DFT results

compound; space group; case; functional; remark; formation enthalpy [eV]
B2S2Te; -; neutral V_S defect in a sheet, pure-element reservoirs, 35-atom supercell; PBE; -; 3.72
W3MoS4Te4; Pm; neutral V_S defect (site 4 of 4), pure-element reservoirs, 24-atom supercell; PBEsol; doubtful: it includes the strain energy of another functional's geometry; 2.73
WMo3N4; P-3m1; neutral Mo_W defect, pure-element reservoirs, 32-atom supercell; revTPSS; doubtful: it includes the strain energy of another functional's geometry; -0.50
Si2CGe; P3m1; neutral V_Ge defect, pure-element reservoirs, 36-atom supercell; PBEsol; -; -1.54
GeSi4C5; R3m; neutral V_Si defect (site 3 of 4), pure-element reservoirs, 40-atom supercell; PET-OMAD-S+D3(BJ) (machine-learned potential); -; 7.99
layered hexagonal AlN; -; neutral V_Al defect, in the aluminum-rich limit, using a cell of 48 atoms; PET-OMat-S (machine-learned potential); -; 8.23
Se; P3121; neutral Li_i defect, pure-element reservoirs, 27-atom supercell; r²SCAN+D4; doubtful: it includes the strain energy of another functional's geometry; -0.45
Ge3Si2C3; P3m1; neutral Ge_Si defect (site 1 of 2), pure-element reservoirs, 32-atom supercell; MACE-MPA-0 (machine-learned potential); -; 0.38
Hf5CN4; Immm; neutral V_Hf defect (site 2 of 3), pure-element reservoirs, 30-atom supercell; PBEsol; -; 4.14
TiPdSi2; Pmc21; neutral V_Si defect (next to 3 Pd, 2 Si and 4 Ti), pure-element reservoirs, 32-atom supercell; r2SCAN; -; 0.98
WC-type TaC; P-6m2; neutral V_Ta defect, in the tantalum-rich limit, using a cell of 36 atoms; LDA; -; 4.75
Pt2Al3; P-3m1; neutral Pt_i defect, in the aluminum-rich limit, using a cell of 30 atoms; LAK; doubtful: it includes the strain energy of another functional's geometry; 2.81
Rb2Sn2O3; R-3m; neutral V_Sn defect, pure-element reservoirs, 28-atom supercell; PBEsol; doubtful: it includes the strain energy of another functional's geometry; 3.84
half-Heusler TiPtSn; F-43m; neutral Pt vacancy, 24-atom cell, from the pure elements; SCAN; doubtful: it includes the strain energy of another functional's geometry; 4.68
Al3PAs2; P3m1; neutral Li_i defect, pure-element reservoirs, 24-atom supercell; r²SCAN+D3(BJ); doubtful: it includes the strain energy of another functional's geometry; 0.49
In2Al3N5; R-3m; neutral V_N defect (site 3 of 3), pure-element reservoirs, 40-atom supercell; r²SCAN+D4; doubtful: it includes the strain energy of another functional's geometry; 5.30